Calculated properties

| Formula | Space group | System | Method | Formation energy [eV/atom] | experiment |
|---|---|---|---|---|---|
| Th2B2C3 | Pnnm, No. 58 | - | r²SCAN | -0.5 | - |
| Ag3AsS4 | I-42m, No. 121 | - | HSE | -0.2 | - |
| LaWBO6 | P21 | - | GGA-PBE | -2.7 | - |
| Co2Ni2B | Ibam, No. 72 | - | r²SCAN | 0.0 | - |
| VCl3 | Pmmn, No. 59 | - | r2SCAN+rVV10 | -1.6 | VCl3 (R-3): formation enthalpy -137 kcal/mol (298 K) |
| ScWF6 | Fm-3m | - | r²SCAN | -3.2 | - |
| B2 RbI | - | - | r2SCAN+rVV10 | -1.7 | RbI (Fm-3m): formation enthalpy -328 kJ/mol (298 K) |
| BaTiS3 | Pm-3m, No. 221 | - | r2SCAN+rVV10 | -1.9 | - |
| BaFeO2 | Cmcm, No. 63 | - | r2SCAN+U | -2.2 | - |
| Ni3Fe2TiO8 | P4_332, No. 212 | - | r2SCAN+U | -1.9 | - |
| KCaAs | P-6m2 | - | HSEsol | -0.7 | - |
| LiLaSnP2 | R3m, No. 160 | - | r²SCAN | -0.9 | - |
| KAgCuSe2 | I-4m2, No. 119 | - | r²SCAN | -0.5 | - |
| KFe2S4 | I4/m, No. 87 | - | r2SCAN+rVV10 | -0.7 | - |
| GdMgZn | P-62m, No. 189 | - | GGA-PBE | -0.3 | - |
| Cd5S4Cl2 | Cm, No. 8 | - | r2SCAN+rVV10 | -0.9 | - |
| ThIrI | P4/nmm, No. 129 | - | r²SCAN | -1.1 | - |
| Yb3TlN | Pm-3m | - | r²SCAN | -1.0 | - |
| Zr2TiB6 | P6/mmm | - | r²SCAN | -1.0 | - |
| NiBe7B2 | I4/mmm, No. 139 | treated as non-magnetic | r²SCAN | -0.1 | - |
| CsPbBiBr6 | P2_1, No. 4 | - | r2SCAN+rVV10 | -1.2 | - |
| OsSi2 | C2/m, No. 12 | - | r²SCAN | -0.4 | OsSi2 (Cmce): formation enthalpy -24.6 kcal/mol (298 K) |
| YPt2Ge2 | I4/mmm, No. 139 | - | r²SCAN | -0.9 | - |
| NaIn5Se5S3 | Cm | - | r2SCAN+rVV10 | -0.8 | - |